First-principles data

rev-vdW-DF2 predicts that the Ge_W defect 5.1 Å beneath the Si-terminated surface of tetragonal WSi₂(112) (remark: this method missed its lab check on pure metals) has a substitution energy (Ge taken from solid Ge, W returned to solid W) of 3.91 eV.
r2SCAN+rVV10 predicts that a single hydrogen atom on a suspended single-layer 1H-WS₂ membrane with one sulfur atom missing from its upper side (where it lands from below) has a height above the sheet's mid-plane of -2.84 Å, a Bader charge of H of 0.03 e, a magnetic moment in the PAW sphere of H of 0.00 μB, a shortest distance from the guest H to the sheet's S of 1.37 Å, a largest displacement of an atom of the sheet of 0.18 Å and a net spin moment of 1 μB.